DFT results

| Formula | Symmetry | Case | Theory | Remark | Result |
|---|---|---|---|---|---|
| Nb8Ni2PdSb4 | I-42m | - | r2SCAN | - | net spin moment 0.00 μB per atom |
| Sr7CaTa16O48 | Cm | (010)-oriented surface | r2SCAN | may be polar | surface energy σ 1.76 J m⁻² |